Cu in Fm-3m, no. 225, substitutional Al-Co pair (both on Cu sites), 108-site supercell by r2SCAN meta-GGA => Al–Co separation in the most stable configuration found 2.55 Å